First-principles data

1. Ba₂CaF₈ [Cm]: r2SCAN meta-GGA hole effective mass along the b axis 2.6 mₑ, hole effective mass at 8° from the normal to the ab plane 8.5 mₑ, hole mass 8° off the a-axis 16 mₑ
2. Tl2Pb2Se3 [C2/m]: r2SCAN+rVV10 hole effective mass along the b axis 0.17 mₑ, m*h (2° off [101]) 0.24 mₑ, effective hole mass along a direction tilted 20° from the c axis 0.36 mₑ
3. AgPbUS₄ [Imma]: r2SCAN+rVV10 m*h,a 0.81 mₑ, hole effective mass along the b axis 0.92 mₑ, c-axis hole effective mass 1.3 mₑ
4. RbKCaCl4 [I4mm]: r2SCAN+rVV10 hole effective mass mh* in the (001) plane 5.3 mₑ, c-axis hole effective mass 2.6 mₑ
5. HgN₂F₂ [C2/m]: r2SCAN+rVV10 hole effective mass along the b axis 1.6 mₑ, m*h,a 3.2 mₑ
6. CsRh5Se8 [C2/m]: r2SCAN meta-GGA m*h (2° off [101̄]) 0.51 mₑ, hole effective mass along the b axis 2.4 mₑ, hole effective mass at 24° from the normal to the ab plane 4.6 mₑ
7. NaBiIn₄S₈ [R3m]: r2SCAN+rVV10 hole effective mass mh* in the (001) plane 1.9 mₑ, c-axis hole effective mass 0.79 mₑ
8. AgCuSe [Cm]: r2SCAN+rVV10 hole effective mass along the b axis 0.24 mₑ, effective hole mass along a direction tilted 10° from the c axis 1.2 mₑ, m* of holes at 10° from the normal to (100) 13 mₑ
9. BaCu₂Te₂ [Pnma]: r2SCAN+rVV10 hole effective mass along the b axis 0.22 mₑ, c-axis hole effective mass 1.0 mₑ, m*h,a 1.1 mₑ
10. Cu₂MnGeTe₂S₂ [C2]: r2SCAN meta-GGA hole effective mass at 14° from the normal to the ab plane 1.0 mₑ, hole mass 14° off the a-axis 1.2 mₑ, hole effective mass along the b axis 1.6 mₑ
11. AlMoO(PO₄)₂ [P4/ncc]: r2SCAN+U hole effective mass mh* in the (001) plane 24 mₑ, c-axis hole effective mass 47 mₑ
12. Mn2FeTaO6 [R3]: r2SCAN+U hole effective mass mh* in the (001) plane 8.1 mₑ, c-axis hole effective mass 44 mₑ
13. ferberite (FeWO4) [P2/c]: r2SCAN+U hole effective mass at 4° from the normal to the ab plane 4.8 mₑ, hole mass 4° off the a-axis 35 mₑ
14. C₂₃H₁₈Ag₂N₁₂ [P1]: r2SCAN+rVV10 hole effective mass at 13° from the b axis 3.7 mₑ, m* of holes at 14° from the normal to (100) 18 mₑ, mh* (⊥ ab plane) 42 mₑ
15. AcBeAlO4 [I-4]: r2SCAN meta-GGA hole effective mass mh* in the (001) plane 1.5 mₑ, c-axis hole effective mass 3.6 mₑ
16. Sb2Se2S [R-3m]: r2SCAN+rVV10 hole effective mass mh* in the (001) plane 0.23 mₑ, c-axis hole effective mass 0.14 mₑ
17. praseodymium niobate (PrNbO₄) [C2/c]: r2SCAN meta-GGA hole effective mass at 6° from the normal to the ab plane 1.4 mₑ, hole mass 6° off the a-axis 2.0 mₑ, hole effective mass along the b axis 10 mₑ
18. Ga2GeCl8 [C2/m]: r2SCAN+rVV10 m* of holes at 2° from the normal to (100) 1.6 mₑ, hole effective mass along the b axis 6.8 mₑ, effective hole mass along a direction tilted 2° from the c axis 7.5 mₑ
19. SrGa₂O(BO₃)₂ [R32]: r2SCAN meta-GGA hole effective mass mh* in the (001) plane 42 mₑ, c-axis hole effective mass 14 mₑ
20. C₁₁H₁₅CuN₃O₅ [P1̄]: r2SCAN+rVV10 m*h (3° off [110]) 12 mₑ
21. YbFeTeO₆ [P3̄1c]: r2SCAN+U hole effective mass mh* in the (001) plane 2.5 mₑ, c-axis hole effective mass 4.0 mₑ
22. iron(II) aluminate (FeAl₂O₄) [I4₁/amd]: r2SCAN+U hole effective mass mh* in the (001) plane 5.8 mₑ, c-axis hole effective mass 3.9 mₑ
23. WO(AsO₄) [C2/c]: r2SCAN+U hole effective mass along the b axis 3.8 mₑ, hole mass 9° off the a-axis 4.1 mₑ, hole effective mass at 9° from the normal to the ab plane 26 mₑ
24. Li₂HP₃O₉ [P1]: r2SCAN meta-GGA hole effective mass at 8° from the normal to the ab plane 13 mₑ, m*h (21° off [110]) 30 mₑ